Calculated properties

harmonic transition-state theory on r²SCAN+rVV10//rev-vdW-DF2 run on reaction IrCl(CO)3* → Ir(CO)3* + Cl* on Si-terminated IrSi(011) (axes b < a < c) precovered with 7.6 Cl per nm², lateral cell area: 1.57 nm² (remark: the same calculation in rev-vdW-DF2 missed its lab check on clean surfaces' barriers; a bond is so stretched that an adsorbate may be little more than its pieces; the layer rearranges into a higher form than its reference, and a lower one may exist; an adsorbed state may be short-lived; it may split as it lands; the barrier may be far too high, as the path may not begin at the reactant's lowest pose; may be too fast, as any rise to the separated fragments isn't counted) finished: base-10 logarithm of the forward reaction rate constant in s⁻¹ at 200 °C = 3.6, base-10 logarithm of the forward reaction rate constant in s⁻¹ at 300 °C = 5.2, base-10 logarithm of the forward reaction rate constant in s⁻¹ at 400 °C = 6.3
rev-vdW-DF2 run on the reaction CH3CH(CH3)OH* → CH3CH(CH3)O* + H* on Ru(0001) precovered with 1.3 cod per nm², 1.59 nm² cell, cod: 1,5-cyclooctadiene finished: length of the breaking O-H bond in the transition state = 1.41 Å, rigid-slab imaginary frequency at the first-order saddle point, given as a positive number = 1163 cm^-1, net Bader charge on the adsorbate in the activated complex = -0.40 e, ΔZPE‡ (forward) = -0.23 eV
transition-state theory with Eckart tunneling on r²SCAN-D4//ωB97X-D3(BJ) run on gas-phase abstraction Nb((CH3)3CN)(N(CH3)2)3 + CH3 → Nb(CH3C(CH2)(CH3)N)(N(CH3)2)3 + CH4 (remark: not checked against measurements) finished: log₁₀ of the second-order rate constant (cm³ molecule⁻¹ s⁻¹) in the infinite-pressure limit at 100 °C = -17.5, log₁₀ of the second-order rate constant (cm³ molecule⁻¹ s⁻¹) in the infinite-pressure limit at 200 °C = -16.6, log₁₀ of the second-order rate constant (cm³ molecule⁻¹ s⁻¹) in the infinite-pressure limit at 300 °C = -16.0, log₁₀ of the second-order rate constant (cm³ molecule⁻¹ s⁻¹) in the infinite-pressure limit at 400 °C = -15.5
r²SCAN+rVV10//rev-vdW-DF2 run on WF6* + Al* → WF5* + AlF* on W(110) (remark: this method puts whole depositions too far uphill; an adsorbed state has a lower form, perhaps behind a barrier) finished: energy change of the surface reaction, each species adsorbed on its own = -2.92 eV